Calculated properties

Within HSE06 ΔSCF on r²SCAN+rVV10 geometries, a C atom (bonded to 2 H, C and P) of intact adsorbed BuPO3H2 on dried non-crystalline SiO2 with strained, surface-exposed Si and free OH at an areal density of 1.4 nm⁻² (coverage 0.69 per nm²) (remark: its lab check passed, but had no case like this; one small patch, and a learned potential made the glass; the surface is metastable, as it has a lower form; at best metastable, as a reacted form is lower) is found to have a C 1s BE (vs. E_vac of the adsorbate-free surface, one-point calibration to experiment) of 291.97 eV.